Simulation summary

Calculations on the etch reaction Ni(s) + 3 PF3(g) → Ni(PF3)3(g) of bulk-phase Ni [Fm-3m] with RPBE//r2SCAN+rVV10 (remark: only r2SCAN+rVV10 has a lab check's verdict) yield an overall reaction energy per removed atom of -0.37 eV.